When a surface Mg atom (bonded to 5 O, and to N of the adsorbate; 0.2 Å above the adsorbate-free surface's top heavy atom; one of 3 alike) beside intact adsorbed ZrCp(NMe2)3 on clean (100)-oriented MgO surface (coverage 0.71 per nm²) is calculated with r2SCAN ΔSCF on r2SCAN+rVV10 geometries (remark: its lab check passed, but had no case like this; a bond of the surface opens), the Mg 2p3/2 core-level shift with respect to the substrate line is 0.47 eV, the Mg 2p3/2 CLS in the initial-state approximation, relative to the substrate peak is 0.44 eV and the Mg 2p3/2 XPS shift due to final-state effects, measured from the substrate's own peak is 0.03 eV.